First-principles data

With PET-OMat-S (machine-learned potential), we obtain for Ga1 In5 N6 (P$\bar{6}$m2) a formation energy per atom of 0.1 eV per atom.

Calculations on Al1 Cu1 O2 (P3m1) with r²SCAN+D3(BJ)-ATM yield a formation energy per atom of -1.8 eV per atom.

With optB88-vdW, we obtain for Al1 N5 Y4 (R$\bar{3}$m) (remark: doubtful: it includes the strain energy of another functional's geometry) a formation energy per atom of -2.0 eV per atom.

With MACE-MPA-0 (machine-learned potential), we obtain for As3 Cu4 Mn4 P1 (Amm2) (remark: not the ground state) a formation energy per atom of -0.1 eV per atom.

Calculations on Si9 Sn1 (R3m) with AM05 (remark: doubtful: it includes the strain energy of another functional's geometry) yield a formation energy per atom of 0.1 eV per atom.

With PBE, we obtain for Au1 Cu1 O2 (R$\bar{3}$m) a formation energy per atom of 0.0 eV per atom.

Calculations on Ba1 O6 Sn1 Zr2 (I$\bar{4}$2m) with MACE-MPA-0 (machine-learned potential) yield a formation energy per atom of -2.9 eV per atom.

With PBE, we obtain for Ni3Ag3Sn2 (Pmm2) a formation energy per atom of 0.0 eV per atom.